Computed values

We ran RPBE//rev-vdW-DF2 on H2O* → OH* + H* on Ir(111) precovered with 2.9 CH2CHCH2/nm² (slab cell with a surface area of 1.03 nm²) (remark: any barrier to entering the layer is left out) and found that its transition-state level on the energy profile, with the gas-phase reactant as zero is 0.99 eV.
When the elementary step CH3CH2OH* → CH3CHOH* + H* on the Ru(0001) surface precovered by 1.9 chd nm⁻² (1.59 nm² cell, chd: 1,3-cyclohexadiene) is calculated with r²SCAN+rVV10//rev-vdW-DF2 (remark: the same calculation in rev-vdW-DF2 missed its lab check on clean surfaces' barriers; any barrier to entering the layer is left out), the transition-state level on the energy profile, with the gas-phase reactant as zero is 0.05 eV.